First-principles data

## dried a-SiO<sub>2</sub> substrate with strained Si exposed at the surface and free OH at 1.4 groups/nm², reaction RuCp2 → Ru(C5H5)* + C5H5* (opening one of the surface's Si-O bonds; RuCp2 = bis(cyclopentadienyl)ruthenium), 1.45 nm² of surface per supercell
r²SCAN+rVV10 results
remark: not checked against measurements; one patch of a glass that a learned potential made; the slab has a lower form
reaction energy to the adsorbed products, relative to the separated reactants: 0.00 eV

## bare (100) face of TiN, reaction MoCl5 → MoCl4* + Cl* at a full inhibitor layer of imidazole (bound by imidazole → C3H3N2* + ½ H2; 3.9 per nm²), 1.78 nm² of surface per supercell
optB88-vdW//r²SCAN+rVV10 results
remark: not checked against measurements; other bonds change too
reaction energy to the adsorbed products, relative to the separated reactants: -2.12 eV

## amorphous HfO2 with 6.7 OH per nm², reaction [C6H6N]* + ZrCl4 → Cl* + [C6H6N]ZrCl3 at a full inhibitor layer of aniline (bound by aniline + OH* → C6H6N* + H2O; 4.2 per nm²), less one molecule per cell,, 1.19 nm² cell
r²SCAN+rVV10 results
remark: not checked against measurements; one patch of a glass that a learned potential made
reaction energy between isolated reactants and isolated products: 0.21 eV